At the GGA-PBEsol level, the (100) surface of CsSnSe3 in P-1 (5.9 Å film) shows an E<sub>vac</sub> − E<sub>CBM</sub> of 3.42 eV.

According to r2SCAN+D3(BJ), the (110) facet of stishovite (SiO<sub>2</sub>) in #136 (film 8.9 angstroms in thickness) has an E<sub>vac</sub> − E<sub>CBM</sub> of 3.60 eV. Experiment gives SiO2 (amorphous) an electron affinity of 0.9 eV (300 K, approximate).

At the r2SCAN+SOC level, the (001) surface of IrPTe in Pbca (12.2 Å film) shows an E<sub>vac</sub> − E<sub>CBM</sub> of 4.29 eV.

According to r2SCAN+rVV10, the (110) surface of Tl4ZrTe4 in C2/m (12.1 Å film) has an E<sub>vac</sub> − E<sub>CBM</sub> of 3.71 eV.

At the DFT-LDA level, a slab model of the (10-10) surface of NaSrBi (thickness ≈ 7 Å, indices referred to the ordered cell, Ba substituted for the outermost Sr) shows an E<sub>vac</sub> − E<sub>CBM</sub> of 2.71 eV.

At the GGA-PBEsol level, a slab model of the (100) surface of TlCu<sub>3</sub>Se<sub>2</sub> (thickness ≈ 14 Å, S substituted for the outermost Se) shows an E<sub>vac</sub> − E<sub>CBM</sub> of 3.81 eV.

At the r2SCAN+D3(BJ)-ATM level, a monoclinic ZnInGeAs<sub>3</sub>(010) slab in #8 (film 4.1 angstroms in thickness) shows an E<sub>vac</sub> − E<sub>CBM</sub> of 3.86 eV.

According to r²SCAN, an orthorhombic ordered PbS<sub>0.8</sub>Te<sub>0.2</sub>(010) slab in #71 (film 12.1 angstroms in thickness) has an E<sub>vac</sub> − E<sub>CBM</sub> of 3.11 eV.

According to GGA-PBEsol, the (100) surface of Ca2MgO3 in Immm (9.7 Å film) has an E<sub>vac</sub> − E<sub>CBM</sub> of 1.77 eV.

According to HISS, a tetragonal ordered Ba<sub>0.25</sub>Sr<sub>0.75</sub>S(110) slab in #123 (film 9.1 angstroms in thickness) has an E<sub>vac</sub> − E<sub>CBM</sub> of 1.48 eV.

According to HISS, orthorhombic KMnO₄ (001) in Pnma (7.4 Å slab) has an E<sub>vac</sub> − E<sub>CBM</sub> of 5.26 eV.

According to r²SCAN, a hexagonal FrZnBi(11-20) slab in #187 (film 4.7 angstroms in thickness) has an E<sub>vac</sub> − E<sub>CBM</sub> of 1.93 eV.